Computed values

[r2SCAN ΔSCF] amorphous In-Zn oxide (In:Zn = 1:5), Zn atom (neighbours O at 1.94, 1.96, 1.99 and 2.07 Å; nearest metal Zn at 2.76 Å; 2.83 Å from the defect) at interstitial H (charge +1; as a hydroxyl; nearest metals In at 2.5 Å, Zn at 2.5 Å, Zn at 2.6 Å, Zn at 2.8 Å and Zn at 2.8 Å) (remark: not checked against measurements; a learned potential made the glass; includes a lasting rearrangement of the glass; without the cell's charged background, about 0.2 eV higher per unit of positive charge): Zn 2p core-level shift (CLS) from the mean Zn binding energy in the pristine film = 0.03 eV
[HSE06 on r2SCAN geometries] a-InZnO (In:Zn = 1:2), In atom (bonded to 6 O; 3.07 Å from the defect) at an O vacancy holding one H (charge -1; as H on metal; the missing O was bonded to 2 In and 2 Zn; nearest metals Zn at 1.9 Å, In at 1.9 Å, Zn at 2.4 Å, In at 2.6 Å and Zn at 3.0 Å) (remark: such values missed their lab check, which had only other elements; a learned potential made the glass; it may ionize in a larger cell; metals trap two of the electrons, and in HSE06 such forms are almost never as stable as charge +1): indium-115 quadrupolar coupling C_Q = 144 MHz
[r2SCAN] amorphous phase of In-Ga-Zn-O with 1:1:4 cation stoichiometry, In atom (neighbours O at 2.06, 2.11, 2.13, 2.25, 2.29 and 2.62 Å; nearest metal Ga at 2.92 Å; 5.06 Å from the defect) at an O vacancy holding one H (charge 0; as H on metal; the missing O was bonded to 2 Ga and 2 Zn; nearest metals Ga at 1.8 Å, Zn at 1.8 Å, Zn at 2.5 Å, Ga at 2.6 Å and Zn at 3.3 Å) (remark: not checked against measurements; a learned potential made the glass; it may ionize in a larger cell; this method's Ga and In couplings were 30 to 70% too small in two measured radicals; the isotropic part lacks core polarization; this form is never the stable one in HSE06): A_iso(¹¹⁵In) = 89.1 MHz, principal ¹¹⁵In hyperfine coupling constant of least magnitude = 87.7 MHz, intermediate-magnitude principal value of the ¹¹⁵In hyperfine tensor = 87.8 MHz, A_max(¹¹⁵In) (hyperfine principal value of largest magnitude) = 91.9 MHz
[ωB97M-V//ωB97X-D3(BJ)] B(CH3)3 + HBr → BBr(CH3)2 + CH4 (gas-phase protonolysis) (remark: this method missed its lab check on activation energies): H(TS) − H(separated reactants) at 298 K on the singlet (S = 0) surface = 69.9 kJ mol⁻¹
[r2SCAN+rVV10 with HSE06 band edges + a polaron self-interaction correction] hexagonal cadmium sulphide, Bi_Cd defect (remark: spin-orbit coupling matters here, and is left out): (0/+) donor level above the valence band = 2.09 eV, (0/+) donor level below the conduction band = 0.14 eV
[r2SCAN] interfacial diffusion of Mo along the Ti-terminated Ir(111)–TiN(111) coincidence boundary, domain-matched at 16:13 surface unit cells, 13.9° twist, TiN carrying strains of 0.8% and 0.8% (remark: this method missed its lab check; an idealized interface; metastable, as the host can rebuild around the defect): Mo–V pair migration energy along [-101] (Ir sites) = 2.91 eV, Mo–V pair migration energy along [1-21] (Ir sites) = 2.91 eV
[LAK on r2SCAN geometries] a-InZnO (In:Zn = 2:1), In atom (bonded to 5 O at 2.07 to 2.20 Å), pristine, quenched model 5 (remark: such values missed their lab check, which had only other elements; a learned potential made the glass): indium-115 quadrupolar coupling C_Q = 164 MHz
[optB88-vdW//rev-vdW-DF2] the reaction H2* + Cl* → HCl* + H* on Al-terminated Al3Ta(110) precovered with 8.6 Cl per nm², 1.4 nm² cell (remark: not checked against measurements; the surface itself rearranges; an adsorbed state may be short-lived; the layer rearranges into a lower form than its reference; the layer has a lower arrangement that the search missed; may include a further rebuilding of the surface): reaction energy relative to isolated adsorbed species, without coadsorbate interactions = 0.23 eV
[DD-PBE0 on HSE06 geometries] HfSiO4 (space group I41/amd), B on Si's site next to a vacancy of O, charge +2, spin 1/2, about Cs symmetry, nucleus: O with 1 B at 1.34 Å and 2 Hf at 2.19 to 2.31 Å, 2.39 Å from the atom with the most spin, mean of 2 alike: Fermi contact hyperfine coupling a_iso of ¹⁷O = -4.80 MHz, anisotropic ¹⁷O hyperfine coupling constant b (A∥ = a + 2b) = -11.2 MHz, ¹⁷O quadrupolar coupling constant C_Q = -3.29 MHz, integrated spin magnetization in the atom's Voronoi volume = 0.061 electrons
[ωB97X-D3(BJ)] gas-phase abstraction channel Ni(tmeda)Cl2 + Cl → Ni(CH3N(CH2)CH2CH2N(CH3)CH3)Cl2 + HCl, tmeda: tetramethylethylenediamine: reacting C-H bond length in reactant 1 = 1.10 Å, MBO of the reacting C–H bond in reactant 1 = 0.94, Hirshfeld partial charge on the Ni atom of the first reactant = 0.28 e, first-reactant Hirshfeld net charge on the reacting C = -0.06 e
[HSE06] HfO2/SiO2 on Si0.5Ge0.5(001) pseudomorphically strained to Si, Si atom (bonded to 3 Ge at 2.36 to 2.38 Å and 1 Si at 2.38 Å; 5.5 Å from the defect's centre; 6.0 Å into the Si0.5Ge0.5 from the Si0.5Ge0.5/SiO2 interface at the channel's upper face) at interstitial H (charge +1; 8.1 Å into the Si0.5Ge0.5 from the Si0.5Ge0.5/SiO2 interface at the channel's lower face) in a stack (remark: one small model of the interface; the alloy is an ordered stand-in; includes a wider rearrangement of the stack; atoms move off their sites): ground-state Si partial charge from intrinsic atomic orbitals = 0.07 e
[r2SCAN] ZnO in the sodium chloride structure with Li occupying 8.33% of the cation positions and 4.17% of the O positions left vacant to balance the charge, fully relaxed Zn44Li4O46 supercell, one special quasi-random structure (remark: the same calculation in r2SCAN+rVV10 missed its lab check): ΔE relative to wurtzite = 139.4 meV per formula unit
[HSE06] quartz (silica) (space group P3221), Na_i-Al_Si pair, charge -1, spin 1/2, about C1 symmetry, nucleus: O with 2 Si at 1.59 to 1.73 Å and 1 Na at 2.43 Å, 1.73 Å from the atom with the most spin (remark: this charge is never the stable one): ¹⁷O HFC principal value A_ii (lowest in magnitude) = -24.1 MHz, ¹⁷O HFC principal value A_ii (second largest in magnitude) = -24.3 MHz, ¹⁷O principal hyperfine coupling constant (largest in magnitude) = -32.0 MHz, A_iso^core(¹⁷O) = 1.37 MHz
[r2SCAN+rVV10//rev-vdW-DF2] H2O adsorbed on Mo(110) precovered with 4.5 N(CH3)2 per nm², 1.12 nm² cell (remark: the same calculation in rev-vdW-DF2 missed its lab check on clean surfaces): adsorption energy ΔE_ads (exothermic negative) = -0.34 eV
[r2SCAN+rVV10] clean (2×2)-reconstructed GaAs(111)A surface, reaction PH2C(CH3)3(g) → PHC(CH3)3* + H* (dissociative adsorption; PHC(CH3)3 goes to the Ga atom and H to the As atom) at two bonded surface atoms (bare Ga and bare As), surface supercell of 1.66 nm²: q_Bader of the reacting Ga atom at the TS = 0.71 e, q_Bader of the reacting As atom at the TS = -0.55 e, q_Bader of the reacting P atom at the TS = 0.71 e, q_Bader of the reacting H atom at the TS = 0.02 e
[r2SCAN+rVV10] amorphous InGaZnO4 with 6.9 OH/nm², band of the O-H stretch of OH bonded to Ga and W (one mode per cell) at the reacting site after the step O-WF5* + H2O → O-WF4(OH)* + HF (earlier: WF6 binds at O-H and loses F as HF), simulation cell of 1.2 nm² (remark: not checked against measurements; one small patch, and a learned potential made the glass; the product may have lower forms): per-cell infrared absorption intensity for light polarized normal to the surface = 59 km/mol